First-principles data

rutile MoO₂(100) (space group P4₂/mnm, no. 136), 11.7 Å thin film / optB88-vdW / net magnetic moment μ: 0.57 μ_B/atom
Ge2SiN4 (space group P21/m), O substituting for N (site 1 of 4), 1 in 16 / PBE / unit-cell parameter a: 8.025 Å / lattice parameter b: 3.052 Å / c: 8.023 Å / mean distance between the dopant and its 3 nearest neighbours: 1.908 Å / relative change in volume per atom: 2.073 %